Q: What does PBE0@PBE give for trigonal In3GaSe2S2 [P3m1] (at a (0001) biaxial strain of -3%)?
A: The theoretical widest gap in the density of states around EF is 2.636 eV and the theoretical E_LUMO − E_HOMO is 2.636 eV.

Task: estimate the MACE-MPA-0 (machine-learned potential) result for orthorhombic NiCuAg [Cmcm].
Answer: mean atomic volume 13.7 Å3/atom

Task: estimate the r2SCAN+SOC result for HfTa2Nb2C5 [Cm].
Answer: electronic density of states near the Fermi level (within about 0.4 eV) 0.283 states/eV per atom

Task: estimate the MACE-MPA-0+D3(BJ) (machine-learned potential) result for monoclinic Al3GaO6 [Cm].
Answer: mean atomic volume 9.8 Å3/atom